orthorhombic Pd₅Si in Cmmm | r2SCAN | V/N: 14.8 Å³ per atom
orthorhombic Ta₃Rh in Cmcm | HSE06 | V/N: 16.7 Å³ per atom